Computed values

| Formula | Case | Theory | Remark | Decimal logarithm of the saturated vapour pressure in Pa at 25 °C | Decimal logarithm of the saturated vapour pressure in Pa at 275 °C | Decimal logarithm of the saturated vapour pressure in Pa at 325 °C | Decimal logarithm of the saturated vapour pressure in Pa at 375 °C | T<sub>subl</sub> at p<sub>sat</sub> = 1 Torr [K] |
|---|---|---|---|---|---|---|---|---|
| solid Ga2(C11H24Te2)Cl6 (C11H24Te2 has SMILES CC(C)(C)[Te]CCC[Te]C(C)(C)C) | P-1 molecular crystal with 2 formula units in the primitive unit cell | r2SCAN-D4//rev-vdW-DF2 | the same calculation in rev-vdW-DF2 missed its lab check on differences between like compounds; melting and decomposition are ignored; this method overstates metal-organics' vapor pressures, on average over tenfold | -12.3 | 1.7 | 3.1 | 4.2 | 563 |